Computed values

| compound | space group | method | maximum ρλ over the transport axes [×10⁻¹⁶ Ω m²] |
|---|---|---|---|
| CrB-type CaSi | Cmcm | r2SCAN | 51.8 |
| Pt3Ag7 | Amm2, No. 38 | r2SCAN | 20.1 |
| Ir5Ga | Cmmm, No. 65 | r2SCAN | 17.6 |
| Ca5Mg6 | C2/m, No. 12 | r2SCAN | 21.0 |